First-principles data

* TiSi<sub>2</sub> (titanium disilicide) (Fddd, orthorhombic), substrate-free layer, 2.98 nm thick, parallel to the (001) plane, slab of 14 atomic planes, indexed with a shortest and c longest: RPBE on rescaled r2SCAN geometries (remark: not checked against measurements) per-atom excess energy E<sub>exc</sub> vs. bulk (0 K) 0.104 eV atom⁻¹, excess energy normalized by the nominal surface area at 0 K 1.75 J m⁻²
* Ta (tantalum) (Im-3m, cubic), substrate-free layer, 1.15 nm thick, parallel to the (111) plane, 12 monolayers: DFT (r2SCAN) (remark: not checked against measurements; magnetic here, unlike the bulk, perhaps spuriously) per-atom excess energy E<sub>exc</sub> vs. bulk (0 K) 0.573 eV atom⁻¹, excess energy normalized by the nominal surface area at 0 K 2.91 J m⁻²
* Ru (ruthenium) (P6<sub>3</sub>/mmc, hexagonal), free-standing [10-10] NW (diameter 1.15 nm), 36 atoms per unit cell: DFT (r2SCAN) (remark: not checked against measurements; magnetic here, unlike the bulk, perhaps spuriously) per-atom excess energy E<sub>exc</sub> vs. bulk (0 K) 1.007 eV atom⁻¹, excess energy normalized by the nominal surface area at 0 K 3.43 J m⁻²
* NbP (I41md), free-standing 0.42 nm diameter [110] nanowire, 4 atoms per repeat, as Nb2P2: DFT (r2SCAN) (remark: not checked against measurements; the relaxation wasn't fully converged; magnetic here, unlike the bulk, perhaps spuriously) per-atom excess energy E<sub>exc</sub> vs. bulk (0 K) 1.864 eV atom⁻¹, excess energy normalized by the nominal surface area at 0 K 1.93 J m⁻²
* RhSi (rhodium silicide) (P2<sub>1</sub>3, cubic), free-standing [110] NW (diameter 1.16 nm), 54 atoms per unit cell, composition Rh<sub>27</sub>Si<sub>27</sub>: DFT (r2SCAN) (remark: not checked against measurements) per-atom excess energy E<sub>exc</sub> vs. bulk (0 K) 0.559 eV atom⁻¹, excess energy normalized by the nominal surface area at 0 K 2.01 J m⁻²
* TaSi<sub>2</sub> (tantalum disilicide) (P6<sub>2</sub>22, hexagonal), substrate-free layer, 0.44 nm thick, parallel to the (0001) plane, 2 monolayers: DFT (r2SCAN) (remark: not checked against measurements) per-atom excess energy E<sub>exc</sub> vs. bulk (0 K) 0.946 eV atom⁻¹, excess energy normalized by the nominal surface area at 0 K 2.30 J m⁻²
* IrAl (Pm-3m, cubic), substrate-free layer, 1.91 nm thick, parallel to the (110) plane, 9 monolayers: RPBE on rescaled r2SCAN geometries (remark: not checked against measurements) per-atom excess energy E<sub>exc</sub> vs. bulk (0 K) 0.144 eV atom⁻¹, excess energy normalized by the nominal surface area at 0 K 1.60 J m⁻²
* ZrN (zirconium nitride) (Fm-3m, cubic), substrate-free layer, 0.92 nm thick, parallel to the (100) plane, 4 monolayers: DFT (r2SCAN) (remark: not checked against measurements) per-atom excess energy E<sub>exc</sub> vs. bulk (0 K) 0.265 eV atom⁻¹, excess energy normalized by the nominal surface area at 0 K 1.61 J m⁻²
* Al (Fm-3m), free-standing 2.1 nm diameter [111] nanowire, 151 atoms per repeat: PBEsol on rescaled r2SCAN geometries (remark: not checked against measurements) per-atom excess energy E<sub>exc</sub> vs. bulk (0 K) 0.226 eV atom⁻¹, excess energy normalized by the nominal surface area at 0 K 1.18 J m⁻²
* WSi<sub>2</sub> (tungsten disilicide) (I4/mmm, tetragonal), substrate-free layer, 1.17 nm thick, parallel to the (001) plane, 9 atomic layers thick, Si surface and W subsurface layers on each side, 1.29 Å apart before relaxation: RPBE on rescaled r2SCAN geometries (remark: not checked against measurements) per-atom excess energy E<sub>exc</sub> vs. bulk (0 K) 0.344 eV atom⁻¹, excess energy normalized by the nominal surface area at 0 K 2.36 J m⁻²
* Au (gold) (Fm-3m, cubic), substrate-free layer, 0.44 nm thick, parallel to the (110) plane, 3 monolayers: PBEsol on rescaled r2SCAN geometries (remark: not checked against measurements) per-atom excess energy E<sub>exc</sub> vs. bulk (0 K) 0.630 eV atom⁻¹, excess energy normalized by the nominal surface area at 0 K 1.28 J m⁻²
* NiSi<sub>2</sub> (nickel disilicide) (Fm-3m, cubic), free-standing [100] NW (diameter 0.61 nm), 12 atoms per unit cell, composition Ni<sub>4</sub>Si<sub>8</sub>: DFT (r2SCAN) (remark: not checked against measurements; partly reconstructed from the ideal cut; magnetic here, unlike the bulk, perhaps spuriously) per-atom excess energy E<sub>exc</sub> vs. bulk (0 K) 0.876 eV atom⁻¹, excess energy normalized by the nominal surface area at 0 K 1.64 J m⁻²